First-principles data

gas-phase reaction Mo(CO)5 + HOSiH2OSiH2OH → MoH(OSiH2OSiH2OH)(CO)5, second reactant: a molecular model of a pair of neighbouring silanols; surface modeled: silica
functional: PBE0-D3(BJ)//ωB97X-D3(BJ)
remark: not checked against measurements; the path may end in a higher isomer of the product
ΔH_rxn at 298 K: -2.6 kJ/mol

the gas-phase protolysis SiH(N(CH3)2)3 + HCl → SiHCl(N(CH3)2)2 + HN(CH3)2
functional: PBE0-D3(BJ)//ωB97X-D3(BJ)
ΔH_rxn at 298 K: -44.9 kJ/mol

the gas-phase silylation NiCp(NO) + SiH4 → Ni(SiH3)(NO) + CpH
functional: ωB97M-V//ωB97X-D3(BJ)
remark: not checked against measurements; spin-contaminated
ΔH_rxn at 298 K: 184.7 kJ/mol
free enthalpy of reaction ΔrG at 100 °C and 1 bar: 159.4 kJ/mol
free enthalpy of reaction ΔrG at 200 °C and 1 bar: 152.7 kJ/mol
free enthalpy of reaction ΔrG at 300 °C and 1 bar: 146.0 kJ/mol
free enthalpy of reaction ΔrG at 400 °C and 1 bar: 139.3 kJ/mol

GeHI3 + HI → GeI4 + H2 (gas-phase protonolysis)
functional: ωB97M-V//ωB97X-D3(BJ)
ΔH_rxn at 298 K: -59.2 kJ/mol
free enthalpy of reaction ΔrG at 100 °C and 1 bar: -42.1 kJ/mol
free enthalpy of reaction ΔrG at 200 °C and 1 bar: -37.2 kJ/mol
free enthalpy of reaction ΔrG at 300 °C and 1 bar: -32.4 kJ/mol
free enthalpy of reaction ΔrG at 400 °C and 1 bar: -27.6 kJ/mol

gas-phase ligand exchange via proton transfer HfI4 + (CH3)3CNH2 → Hf((CH3)3CNH)I3 + HI
functional: PBE0-D3(BJ)//ωB97X-D3(BJ)
remark: the same calculation in ωB97M-V missed its lab check on transition metals' reaction enthalpies
ΔH_rxn at 298 K: 46.5 kJ/mol

vapor-phase ligand metathesis of In(CH3)3 with SnCl4 giving In(CH3)2Cl and Sn(CH3)Cl3
functional: PW6B95-D3(BJ)//ωB97X-D3(BJ)
remark: not checked against measurements
ΔH_rxn at 298 K: -96.7 kJ/mol

the gas-phase insertion SiH3N(CH3)2 + GeH2 → CH3N(CH3)SiH2GeH3
functional: ωB97M-V//ωB97X-D3(BJ)
ΔH_rxn at 298 K: -164.6 kJ/mol
free enthalpy of reaction ΔrG at 100 °C and 1 bar: -106.3 kJ/mol
free enthalpy of reaction ΔrG at 200 °C and 1 bar: -90.0 kJ/mol
free enthalpy of reaction ΔrG at 300 °C and 1 bar: -73.9 kJ/mol
free enthalpy of reaction ΔrG at 400 °C and 1 bar: -57.8 kJ/mol

the gas-phase ligand exchange TaH2F3 + AlH3 → TaH3F2 + AlH2F
functional: CCSD(T)//ωB97X-D3(BJ)
remark: not checked against measurements
ΔH_rxn at 298 K: -27.2 kJ/mol

gas-phase reaction of Ir(hfac)(CO)2 with SiH2Cl2 to give Ir(SiH2Cl)(hfac)Cl(CO)2, hfac: hexafluoroacetylacetonate
functional: ωB97M-V//ωB97X-D3(BJ)
remark: this method missed its lab check on transition metals' reaction enthalpies
ΔH_rxn at 298 K: -6.6 kJ/mol
free enthalpy of reaction ΔrG at 100 °C and 1 bar: 58.6 kJ/mol
free enthalpy of reaction ΔrG at 200 °C and 1 bar: 76.9 kJ/mol
free enthalpy of reaction ΔrG at 300 °C and 1 bar: 95.0 kJ/mol
free enthalpy of reaction ΔrG at 400 °C and 1 bar: 113.0 kJ/mol

vapor-phase ligand metathesis of NbHCl4 with BH3 giving NbH2Cl3 and BH2Cl
functional: r2SCAN-D4//ωB97X-D3(BJ)
remark: not checked against measurements
ΔH_rxn at 298 K: 40.9 kJ/mol

reaction of In(CH3)3 with Si2Cl6 to form In(SiCl3)(CH3)2 and SiCl3CH3 in the gas phase
functional: PW6B95-D3(BJ)//ωB97X-D3(BJ)
remark: not checked against measurements
ΔH_rxn at 298 K: -80.6 kJ/mol

oxidative addition reaction RhCl3 + CH4 → RhH(CH3)Cl3 in the gas phase
functional: CCSD(T)//ωB97X-D3(BJ)
remark: the same calculation in ωB97M-V missed its lab check on transition metals' reaction enthalpies; a ground state's spin is unsure; a species has a lower, rearranged form; a species is a high-lying triplet, not what would really form
ΔH_rxn at 298 K: 85.5 kJ/mol

gas-phase ligand exchange WOF4 + Al(N(CH3)2)3 → WO(N(CH3)2)F3 + Al(N(CH3)2)2F
functional: ωB97M-V//ωB97X-D3(BJ)
remark: not checked against measurements
ΔH_rxn at 298 K: -74.4 kJ/mol
free enthalpy of reaction ΔrG at 100 °C and 1 bar: -86.5 kJ/mol
free enthalpy of reaction ΔrG at 200 °C and 1 bar: -89.2 kJ/mol
free enthalpy of reaction ΔrG at 300 °C and 1 bar: -91.8 kJ/mol
free enthalpy of reaction ΔrG at 400 °C and 1 bar: -94.4 kJ/mol

the gas-phase silylation NbCl5 + Si2Cl6 → Nb(SiCl3)Cl4 + SiCl4
functional: CCSD(T)//ωB97X-D3(BJ)
remark: not checked against measurements
ΔH_rxn at 298 K: 4.2 kJ/mol

the gas-phase protolysis SiF2(NH2)2 + NH3 → SiF(NH2)3 + HF
functional: PBE0-D3(BJ)//ωB97X-D3(BJ)
ΔH_rxn at 298 K: 86.4 kJ/mol

reaction of IrCl(CO)3 with Si2Cl6 to form Ir(SiCl3)(CO)3 and SiCl4 in the gas phase
functional: CCSD(T)//ωB97X-D3(BJ)
remark: not checked against measurements
ΔH_rxn at 298 K: -75.1 kJ/mol

Sc(CH3O)2Cl + CH3OH → Sc(CH3O)3 + HCl (gas-phase protonolysis)
functional: ωB97M-V//ωB97X-D3(BJ)
remark: this method missed its lab check on transition metals' reaction enthalpies
ΔH_rxn at 298 K: 44.7 kJ/mol
free enthalpy of reaction ΔrG at 100 °C and 1 bar: 49.2 kJ/mol
free enthalpy of reaction ΔrG at 200 °C and 1 bar: 50.9 kJ/mol
free enthalpy of reaction ΔrG at 300 °C and 1 bar: 52.6 kJ/mol
free enthalpy of reaction ΔrG at 400 °C and 1 bar: 54.3 kJ/mol

WH2(O)F2 + H2 → WH3(O)F + HF (gas-phase protonolysis)
functional: ωB97M-V//ωB97X-D3(BJ)
remark: this method missed its lab check on transition metals' reaction enthalpies
ΔH_rxn at 298 K: 79.2 kJ/mol
free enthalpy of reaction ΔrG at 100 °C and 1 bar: 70.9 kJ/mol
free enthalpy of reaction ΔrG at 200 °C and 1 bar: 69.0 kJ/mol
free enthalpy of reaction ΔrG at 300 °C and 1 bar: 67.3 kJ/mol
free enthalpy of reaction ΔrG at 400 °C and 1 bar: 65.7 kJ/mol

gas-phase formation of IrH(acac)(SH)(CO)2 from Ir(acac)(CO)2 and H2S via oxidative addition, acac: acetylacetonate
functional: PBE0-D3(BJ)//ωB97X-D3(BJ)
remark: the same calculation in ωB97M-V missed its lab check on transition metals' reaction enthalpies
ΔH_rxn at 298 K: -21.5 kJ/mol

gas-phase ligand exchange Ti(N(CH3)2)2Cl2 + Al(CH3)3 → Ti(N(CH3)2)2(CH3)Cl + Al(CH3)2Cl
functional: PW6B95-D3(BJ)//ωB97X-D3(BJ)
remark: not checked against measurements
ΔH_rxn at 298 K: 22.6 kJ/mol

gas-phase abstraction by OH from the nickel aminoalkoxide Ni(dmap)2, yielding Ni(CH3N(CH2)CH2CH(CH3)O)(dmap) and H2O, dmap: 1-dimethylamino-2-propoxide
functional: ωB97M-V//ωB97X-D3(BJ) (ωB97X-V for some structures)
remark: this method missed its lab check on transition metals' reaction enthalpies; spin-contaminated
ΔH_rxn at 298 K: -108.2 kJ/mol
free enthalpy of reaction ΔrG at 100 °C and 1 bar: -120.0 kJ/mol
free enthalpy of reaction ΔrG at 200 °C and 1 bar: -122.7 kJ/mol
free enthalpy of reaction ΔrG at 300 °C and 1 bar: -125.4 kJ/mol
free enthalpy of reaction ΔrG at 400 °C and 1 bar: -128.0 kJ/mol

the gas-phase abstraction Al(N(CH3)2)3 + O → Al(CH3NCH2)(N(CH3)2)2 + OH
functional: ωB97M-V//ωB97X-D3(BJ)
ΔH_rxn at 298 K: -52.9 kJ/mol
free enthalpy of reaction ΔrG at 100 °C and 1 bar: -69.9 kJ/mol
free enthalpy of reaction ΔrG at 200 °C and 1 bar: -74.8 kJ/mol
free enthalpy of reaction ΔrG at 300 °C and 1 bar: -79.9 kJ/mol
free enthalpy of reaction ΔrG at 400 °C and 1 bar: -85.1 kJ/mol

gas-phase protolysis Ni(dmap)2 + N2H4 → Ni(NH2NH)(dmap) + Hdmap, Hdmap: 1-dimethylamino-2-propanol, dmap: 1-dimethylamino-2-propoxide
functional: ωB97M-V//ωB97X-D3(BJ) (ωB97X-V for some structures)
remark: this method missed its lab check on transition metals' reaction enthalpies
ΔH_rxn at 298 K: 84.6 kJ/mol
free enthalpy of reaction ΔrG at 100 °C and 1 bar: 68.2 kJ/mol
free enthalpy of reaction ΔrG at 200 °C and 1 bar: 63.6 kJ/mol
free enthalpy of reaction ΔrG at 300 °C and 1 bar: 59.0 kJ/mol
free enthalpy of reaction ΔrG at 400 °C and 1 bar: 54.3 kJ/mol

gas-phase reaction RuCl3 + NH3 → RuCl2(NH2) + HCl
functional: CCSD(T)//PBE0-D3(BJ)
remark: not checked against measurements; a ground state's spin is unsure; the program warned about an electronic state
enthalpy of reaction at 298 K: 28.0 kJ/mol

Si(OCH3)4 + CH3SH → Si(OCH3)3(SCH3) + CH3OH (gas-phase protonolysis)
functional: CCSD(T)//ωB97X-D3(BJ)
ΔH_rxn at 298 K: 59.0 kJ/mol

gas-phase ligand exchange via proton transfer Sn(CH3)4 + CH3C(O)OH → Sn(CH3C(O)O)(CH3)3 + CH4
functional: PBE0-D3(BJ)//ωB97X-D3(BJ)
ΔH_rxn at 298 K: -86.5 kJ/mol

the gas-phase abstraction Rh(Me-amd)(CO)2 + F → Rh(CH3NC(CH3)NCH2)(CO)2 + HF, Me-amd: N,N'-dimethylacetamidinate
functional: r2SCAN-D4//ωB97X-D3(BJ)
remark: the same calculation in ωB97M-V missed its lab check on transition metals' reaction enthalpies
ΔH_rxn at 298 K: -216.3 kJ/mol

MoBr4 + HCl → MoBr3Cl + HBr (gas-phase protonolysis)
functional: PBE0-D3(BJ)//ωB97X-D3(BJ)
remark: the same calculation in ωB97M-V missed its lab check on transition metals' reaction enthalpies
ΔH_rxn at 298 K: 8.3 kJ/mol

TaBr2Cl3 + HCl → TaBrCl4 + HBr (gas-phase protonolysis)
functional: PBE0-D3(BJ)//ωB97X-D3(BJ)
remark: the same calculation in ωB97M-V missed its lab check on transition metals' reaction enthalpies
ΔH_rxn at 298 K: -0.7 kJ/mol

vapor-phase ligand metathesis of SiH2F2 with BH3 giving SiH3F and BH2F
functional: r2SCAN-D4//ωB97X-D3(BJ)
remark: not checked against measurements
ΔH_rxn at 298 K: 1.0 kJ/mol

the gas-phase protolysis Mo(CH2CHCH2)Cp(CO)2 + HN(CH3)2 → Mo(N(CH3)2)Cp(CO)2 + CH3CHCH2
functional: PBE0-D3(BJ)//ωB97X-D3(BJ)
remark: the same calculation in ωB97M-V missed its lab check on transition metals' reaction enthalpies
ΔH_rxn at 298 K: 49.2 kJ/mol

the gas-phase oxidative addition Ru(dmbd)(CO)2 + GeH4 → RuH(GeH3)(dmbd)(CO)2, dmbd: 2,3-dimethylbutadiene
functional: PW6B95-D3(BJ)//ωB97X-D3(BJ)
remark: the same calculation in ωB97M-V missed its lab check on transition metals' reaction enthalpies; the bond is only partly broken in the product
ΔH_rxn at 298 K: -100.7 kJ/mol